compound; space group; case; measured; functional; remark; me* [mₑ]
NbScSr2O6; Pmm2; -; -; PBE; -; 1.18
SiC; P3m1; -; SiC (α, P63mc): electron mass = 0.6 m_e (averaged effective mass); GFN1-xTB (tight binding); -; 0.60
W2S3Se; -; sheet; -; GFN1-xTB (tight binding); -; 0.41
Ir2LiNaO4; P2/m; -; -; WC; -; 1.18
K5RbCl6; C2/m; +2.25% isotropic strain within the (100) plane; -; PBE+D3; -; 0.46
Bi2Te3; R-3m; -0.75% isotropic strain within the (0001) plane; unstrained Bi2Te3 (tetradymite, R-3m): electron mass = 0.58 m_e (density-of-states); WC; doubtful: the gap is so narrow that the bands may be inverted; 0.08
HgBa2O3; C2/c; -; -; PBE; -; 0.44
InLiO2; I41/amd; +2.4% isotropic strain within the (001) plane; -; RPBE; -; 0.29
SnGeO4; Pnc2; -1.5% biaxial strain in the (001) plane; -; r2SCAN; -; 0.22
LuSbO3; R-3; -; -; r2SCAN; -; 0.65
Cs2AgBiF6; Fm-3m; -; -; AM05; -; 0.70
Zn6SSe5; P3m1; -; -; vdW-DF-cx; -; 0.11